[DFT-r2SCAN] tetragonal La2MgCo2 (P4/mbm): V/N = 24.0 Å³/atom
[r²SCAN+D4] monoclinic AsSe2 (C2): V/N = 27.1 Å³/atom
[r²SCAN+rVV10] monoclinic Ca15Bi32MgO64 (C2/m): V/N = 16.8 Å³/atom
[DFT-r2SCAN] Cu15Au4Ga (P4/mmm): V/N = 12.8 Å³/atom
[r²SCAN+rVV10] Pb3Te2Br2 (R-3m): V/N = 34.6 Å³/atom
[DFT-r2SCAN] rhombohedral Hf6AlN (R-3): V/N = 19.1 Å³/atom
[DFT-r2SCAN] orthorhombic SmMnSi2 (Cmcm): V/N = 18.0 Å³/atom
[DFT-r2SCAN] Y4As2O (I4/mmm): V/N = 21.9 Å³/atom
[DFT-r2SCAN] NaLaTiO4 (P4/nmm): V/N = 13.2 Å³/atom
[r²SCAN+rVV10] rhombohedral TcGa31Sb8As24 (R3m): V/N = 23.9 Å³/atom
[r²SCAN+rVV10] orthorhombic Sr3EuO4 (Cmmm): V/N = 16.7 Å³/atom
[DFT-r2SCAN] Ir3Ge2 (Cmcm): V/N = 14.9 Å³/atom